Computed values

orthorhombic VAlO4 (Cmcm) was studied in GGA-PBEsol, where its V/N equals 10.8 A^3/atom. tetragonal Al2GaInN4 (P-42m) (at 5 gigapascals) was studied in r²SCAN, where its V/N equals 11.5 A^3/atom.